Simulation summary

crystal  symmetry  case  theory  strain energy [meV atom⁻¹]  σ (uniaxial, tension positive) [GPa]
GeSi₇  Pm  -1.2% uniaxial strain along [001]  Tersoff (force field)  1.287  -1.679